We ran DFT-r2SCAN on ErSiBO5 [P2_1/c, No. 14] and found that its volume is 10.3 Å³ per atom.
We ran DFT-HSE06 on Rb3ThSbO6 [R-3c] and found that its theoretical least direct gap is 3.66 eV.
We ran DFT-r2SCAN on the (10-12) surface of HgScHf2N2 [P63/mmc] and found that its work function is 3.59 eV.
When the (100) surface of Hf3PdSb7 [Pnma] is calculated with BEEF-vdW, on RPBE's structures, the adsorption energy of H by BEEF-vdW is 0.04 eV.
When Th3Sb2Te [Immm] is calculated with DFT-r2SCAN, the shear modulus is 28 GPa and the Young's modulus is 75 GPa.
We ran DD-r²SCANH with spin-orbit coupling on La2N2S [C2/c, No. 15] and found that its theoretical band gap is 1.42 eV.
When K12Mg11AlTe12SCl11 [P1] is calculated with r²SCAN+rVV10, the theoretical band gap is 3.06 eV.
We ran DFT-HSE06 on Sr3As8Te3 [Pmn21] and found that its theoretical least direct gap is 0.92 eV and its theoretical band gap with spin-orbit coupling is 0.73 eV.
We ran DFT-r2SCAN on the (0001) surface of TiTaAuN [P63mc] and found that its adsorption energy of whole H2O in r2SCAN is -0.79 eV.
When KNaGe2O3 [R32, No. 155] is calculated with DFT-r2SCAN, the shear modulus is 27 GPa and the Young's modulus is 66 GPa.
When a (130)-oriented surface of CeSiO [Cmcm, No. 63] is calculated with DFT-r2SCAN, the adsorption energy of whole NH3 in r2SCAN is -0.86 eV.
When a (132)-oriented surface of CaAl3 [Cmcm, No. 63] is calculated with DFT-r2SCAN, the work function is 3.54 eV.